First-principles data

wurtzite AlN, Ti–Mg defect pair (Ti_Al–Mg_Al), charge -1, spin 1/2, about Cs symmetry, nucleus: Al with 4 N at 1.87 to 1.91 Å, 3.18 Å from the atom with the most spin, mean of 2 alike | DD-PBE0 on HSE06 geometries (remark: the isotropic part lacks core polarization) | ²⁷Al isotropic hyperfine coupling constant 9.55 MHz | b(²⁷Al) = (A∥ − A_iso)/2 0.95 MHz